compound & space group & method & result \\
\hline
Ce$_2$GeAt$_2$ & P-3m1 & DFT-HSE06 & calculated monolayer band gap 0.75 eV \\
V(CO$_3$)$_2$ & P-1 & DFT-HSE06 & calculated monolayer band gap 2.76 eV \\
YSeCl & Pmmn & DFT-HSE06 & calculated monolayer band gap 3.27 eV \\
LiMnCl$_4$ & P-1 & DFT-HSE06 & calculated monolayer band gap 2.55 eV \\
SrBi2Ta2O9 & Cmc21 & DFT-HSE06 & calculated monolayer band gap 3.85 eV \\
WTe$_2$ & P6$_3$/mmc & DFT-HSE06 & calculated monolayer band gap 1.48 eV \\
BiCuP$_2$Se$_6$ & P-31c & r2SCAN+rVV10 & calculated monolayer band gap 1.22 eV; calculated smallest direct gap of the isolated layer 1.29 eV; calculated SOC-included band gap E$_g$ of the monolayer 0.95 eV \\
BiGaAl2S6 & C2/c & DFT-HSE06 & calculated monolayer band gap 3.31 eV \\
LiClO$_2$ & P4$_2$/ncm & DFT-HSE06 & calculated monolayer band gap 5.34 eV \\
CaZn$_2$(BO$_3$)$_2$ & P-3 & r2SCAN+rVV10 & calculated monolayer band gap 4.34 eV; calculated smallest direct gap of the isolated layer 4.67 eV \\
PO2 & P21/m & r2SCAN+rVV10 & calculated monolayer band gap 5.47 eV; calculated smallest direct gap of the isolated layer 5.56 eV \\
ScOBr & Pmmn & DFT-HSE06 & calculated monolayer band gap 4.81 eV \\
MgCoCl4 & P2/m & DFT-HSE06 & calculated monolayer band gap 4.39 eV \\
C$_2$H$_7$MnO$_8$P & P2$_1$/c & DFT-HSE06 & calculated monolayer band gap 5.39 eV \\
Bi$_2$Te$_3$ & Pnma & DFT-HSE06 & calculated monolayer band gap 1.55 eV \\
C$_{12}$H$_{10}$CoN$_8$ & P-1 & DFT-HSE06 & calculated monolayer band gap 2.80 eV \\